Computed values

| Formula | Space group | System | Method | Remark | Result | experiment |
|---|---|---|---|---|---|---|
| Nb2HfCN2 | P3m1 | - | r2SCAN | - | average DOS within approximately ±0.2 eV of the Fermi level 0.393 states/eV per atom | - |
| Fe5Pd | P-6m2 | - | revPBE | - | average DOS within approximately ±0.2 eV of the Fermi level 1.211 states/eV per atom; spin polarisation of the electronic states near the Fermi level -61.42 %; maximum local spin moment 2.694 Bohr magnetons | - |
| BaCuSnO4 | I4mm | at 8 GPa | PBE | doubtful | average DOS within approximately ±0.2 eV of the Fermi level 0.126 states/eV per atom | - |
| Ni6PtFe | P4/mmm | (001)-plane biaxial strain: +4.5% | PBEsol | - | average DOS within approximately ±0.2 eV of the Fermi level 1.308 states/eV per atom; spin polarisation of the electronic states near the Fermi level -61.96 %; maximum local spin moment 2.813 Bohr magnetons; strain energy per atom 30.61 meV per atom; ⟨σ∥⟩ (tension positive) 8.476 GPa | - |
| MnP-type NiSi | Pnma | +0.5% strain applied along the [010] axis | PBE | - | average DOS within approximately ±0.2 eV of the Fermi level 0.254 states/eV per atom; strain energy per atom 0.086 meV per atom; uniaxial stress (tension positive) 0.508 GPa | - |
| Ru3Mo | P6_3/mmc | (0001)-plane biaxial strain: +1.5% | r2SCAN | - | average DOS within approximately ±0.2 eV of the Fermi level 0.934 states/eV per atom; ⟨σ∥⟩ (tension positive) 8.579 GPa | - |
| MoSiC2 | P-4m2 | +3% equibiaxial strain in (001), other strain components zero | PBE | - | average DOS within approximately ±0.2 eV of the Fermi level 0.696 states/eV per atom; Fermi velocity averaged over the Fermi surface 3.774 10⁵ m/s; strain energy per atom 26.21 meV per atom; ⟨σ∥⟩ (tension positive) 11.13 GPa | - |
| Cu5Ni4Co | P-6m2 | - | AM05 | - | average DOS within approximately ±0.2 eV of the Fermi level 0.939 states/eV per atom; spin polarisation of the electronic states near the Fermi level -25.17 %; maximum local spin moment 1.564 Bohr magnetons | - |
| BC2As | Pmm2 | +2% biaxial strain in the (100) plane, other dimensions held | PBEsol | - | average DOS within approximately ±0.2 eV of the Fermi level 0.028 states/eV per atom; strain energy per atom 14.30 meV per atom; ⟨σ∥⟩ (tension positive) 12.04 GPa | - |
| PbGeNAs | P3m1 | at the lattice parameters of PbTiNAs | PBE | - | average DOS within approximately ±0.2 eV of the Fermi level 0.341 states/eV per atom; Fermi velocity averaged over the Fermi surface 8.488 10⁵ m/s | - |
| Nb2Ta2CN3 | P4/mmm | at 8 GPa | PBE | - | average DOS within approximately ±0.2 eV of the Fermi level 0.464 states/eV per atom | - |
| InCd2SbO2 | I4/mmm | at 7.5 GPa | WC | - | average DOS within approximately ±0.2 eV of the Fermi level 0.110 states/eV per atom | - |
| ZrN | Fm-3m | at the lattice parameters of NbN | PBEsol | - | average DOS within approximately ±0.2 eV of the Fermi level 0.295 states/eV per atom; Fermi velocity averaged over the Fermi surface 11.14 10⁵ m/s | - |
| AuTlO2 | R-3m | - | PW91 | - | average DOS within approximately ±0.2 eV of the Fermi level 0.328 states/eV per atom; Fermi velocity averaged over the Fermi surface 3.188 10⁵ m/s | - |
| SrBaSb | Imm2 | - | PBE | - | average DOS within approximately ±0.2 eV of the Fermi level 0.460 states/eV per atom | - |
| WNbSe4 | P-6m2 | - | r2SCAN+rVV10 | - | average DOS within approximately ±0.2 eV of the Fermi level 0.439 states/eV per atom | - |
| Pd6Ge2Si | P-6 | -3.6% biaxial strain in the (0001) plane, other dimensions held | r2SCAN | - | average DOS within approximately ±0.2 eV of the Fermi level 0.190 states/eV per atom; strain energy per atom 51.19 meV per atom; ⟨σ∥⟩ (tension positive) -16.93 GPa | - |
| PtTaS4 | P2/m | - | PBE | - | average DOS within approximately ±0.2 eV of the Fermi level 0.558 states/eV per atom | - |
| cubic perovskite SrNbO3 | Pm-3m | +1% biaxial strain in the (001) plane | r2SCAN | - | average DOS within approximately ±0.2 eV of the Fermi level 0.248 states/eV per atom; strain energy per atom 2.810 meV per atom; ⟨σ∥⟩ (tension positive) 3.689 GPa | - |
| L21 InAg2La | - | (110)-plane biaxial strain: +1.5% | LDA | - | average DOS within approximately ±0.2 eV of the Fermi level 0.435 states/eV per atom; Fermi velocity averaged over the Fermi surface 5.866 10⁵ m/s | - |
| PdFe | Pm-3m | at 4.5 GPa | r2SCAN | not the ground state | average DOS within approximately ±0.2 eV of the Fermi level 1.037 states/eV per atom; Fermi velocity averaged over the Fermi surface 3.373 10⁵ m/s; spin polarisation of the electronic states near the Fermi level -77.16 %; maximum local spin moment 3.271 Bohr magnetons | PdFe (CuAuI type, P4/mmm) at ambient pressure: ordered moment = 2.85 μB (for Fe) |
| PdNiSi2 | P21 | -2.25% uniaxial strain along [001] | LDA | - | average DOS within approximately ±0.2 eV of the Fermi level 0.320 states/eV per atom | - |
| NbTiO4 | I-4m2 | - | LDA | - | average DOS within approximately ±0.2 eV of the Fermi level 0.638 states/eV per atom | - |
| CrTa2N3 | P-6m2 | at 4 GPa | rSCAN | - | average DOS within approximately ±0.2 eV of the Fermi level 0.449 states/eV per atom | - |
| WTiO5 | Amm2 | - | BLYP | - | average DOS within approximately ±0.2 eV of the Fermi level 0.091 states/eV per atom | - |
| PbSiCSn | Pmm2 | -2% strain applied along the [010] axis | r2SCAN+rVV10 | - | average DOS within approximately ±0.2 eV of the Fermi level 0.241 states/eV per atom; Fermi velocity averaged over the Fermi surface 9.654 10⁵ m/s | - |
| Hf3S2Se2Te2 | - | two-dimensional crystal, biaxially strained in plane by -1% | r2SCAN | - | average DOS within approximately ±0.2 eV of the Fermi level 0.136 states/eV per atom | - |
| Li2DyIn | Fm-3m | - | r2SCAN+rVV10 | doubtful | average DOS within approximately ±0.2 eV of the Fermi level 1.579 states/eV per atom; Fermi velocity averaged over the Fermi surface 1.121 10⁵ m/s | - |
| ordered Mg0.75Cd0.25 | Pm-3m | at the lattice parameters of Mg3Tm | PW91 | - | average DOS within approximately ±0.2 eV of the Fermi level 0.473 states/eV per atom; Fermi velocity averaged over the Fermi surface 11.10 10⁵ m/s | - |
| D022 Al3Ta | I4/mmm | - | WC | - | average DOS within approximately ±0.2 eV of the Fermi level 0.166 states/eV per atom; Fermi velocity averaged over the Fermi surface 3.449 10⁵ m/s | - |
| InPdCd2 | F-43m | at the lattice parameters of Mg2PdIn | PBEsol | - | average DOS within approximately ±0.2 eV of the Fermi level 0.230 states/eV per atom; Fermi velocity averaged over the Fermi surface 12.75 10⁵ m/s | - |
| CrZr3N4 | Pm-3m | at the lattice parameters of HfZr3N4 | SCAN | - | average DOS within approximately ±0.2 eV of the Fermi level 0.305 states/eV per atom; spin polarisation of the electronic states near the Fermi level 15.03 %; maximum local spin moment 3.351 Bohr magnetons | - |